{"compound": "Sc6P2TeSe3", "space_group": "C2/m", "method": "HSE06 hybrid DFT", "calculated bandgap [eV]": 0.0}
{"compound": "Ag-Al-Sn compound AgAlSn", "space_group": "P2_1/m, #11", "method": "HSE06 hybrid DFT", "calculated bandgap [eV]": 0.0}
{"compound": "BaNb3S6", "space_group": "P63/mcm", "method": "HSE06 hybrid DFT", "calculated bandgap [eV]": 0.0}
{"compound": "rubidium chromium bromide (Rb4CrBr6)", "space_group": "P4/mnc, #128", "method": "r2SCAN+U+rVV10", "calculated bandgap [eV]": 1.3}
{"compound": "barium iron technetium oxide (Ba3Fe2TcO9)", "space_group": "P-3m1, #164", "method": "HSE06 hybrid DFT", "calculated bandgap [eV]": 1.2}
{"compound": "groutite (manganese oxyhydroxide)", "method": "r2SCAN+U", "calculated bandgap [eV]": 1.7}
{"compound": "silver chromium vanadium sulfide (Ag2CrV2S6)", "space_group": "C2/m, #12", "method": "HSE06 hybrid DFT", "calculated bandgap [eV]": 0.8}
{"compound": "V3MoO6", "space_group": "R3", "method": "GW (G0W0 from HSE06)", "calculated bandgap [eV]": 2.1}
{"compound": "AlZnPS", "space_group": "R3m, #160", "method": "r2SCAN meta-GGA", "calculated bandgap [eV]": 2.6}
{"compound": "P2Te3O11", "space_group": "P21/c", "method": "HSE06 hybrid DFT", "calculated bandgap [eV]": 4.9}
{"compound": "yttrium iridium germanide (Y5IrGe2)", "space_group": "Pnma, #62", "method": "r2SCAN meta-GGA", "calculated bandgap [eV]": 0.0}
{"compound": "lanthanum aluminum selenide (La5AlSe4)", "space_group": "I4/m, #87", "method": "r2SCAN+rVV10", "calculated bandgap [eV]": 0.0}
{"compound": "Nb-Rh compound NbRh5", "space_group": "Cmmm, #65", "method": "HSE06 hybrid DFT", "calculated bandgap [eV]": 0.0}
{"compound": "Au6Ga2Ge", "space_group": "C2/m", "method": "r2SCAN meta-GGA", "calculated bandgap [eV]": 0.0}
{"compound": "TcCs2I4Br2", "space_group": "C2/m, #12", "method": "HSE06 hybrid DFT", "calculated bandgap [eV]": 1.9}
{"compound": "C40H26Br2", "space_group": "C2", "method": "r2SCAN+rVV10", "calculated bandgap [eV]": 2.5}